crystal & symmetry & system & functional & result \\
\hline
InAuAg$_2$ & F$\bar{4}$3m, no. 216 & - & r²SCAN & density of states within about 0.2 eV of the Fermi level 0.259 states/eV per atom; Drude plasma energy (mean over directions) 8.394 eV; resistivity times mean free path, ρλ (mean over directions) 9.698 10⁻¹⁶ Ω m² \\
HfSeH$_2$ & R3m, no. 160 & (0001) plane strained biaxially by -2.25% & HSE & strain normal to the (0001) plane 0.713 % \\
NiPt$_2$Co & C2/m, no. 12 & - & r²SCAN & volume 13.4 Å³/atom \\
GeBi2Te4 & R-3m & -1.5% uniaxial strain along [0001] & DFT-LDA & energy relative to the unstrained cell 0.982 meV/atom; uniaxial stress, positive in tension -0.668 GPa \\